Simulation summary

Crystal; Symmetry; Theory; Result
rhombohedral La8PtAs3Te4; R-3m, rhombohedral; r2SCAN+rVV10; formation energy from the elements -1.79 eV atom⁻¹
tetragonal manganese borohydride; I4_1/acd, tetragonal; r2SCAN meta-GGA; "Pugh's ratio B/G 2.45; longitudinal elastic wave velocity (vl) 5.51 km s⁻¹; transverse sound velocity 2.83 km s⁻¹; Debye sound velocity vD 3.17 km s⁻¹; characteristic Debye temperature Θ 471 K; lower limit of lattice thermal conductivity 1.6 W/m·K"
tetragonal Ru4ZnSi3; P4/mmm, tetragonal; r2SCAN meta-GGA; "spectral width of the indefinite-permittivity range 0.00 eV; average interband ε₂ between 800 and 2500 nm 10"
trigonal barium arsenide; P-3m1, trigonal; r2SCAN+rVV10 shifted to the HSE06 gap; "refractive index perpendicular to the c axis at 589 nm 3.28; nc(589 nm) 2.98"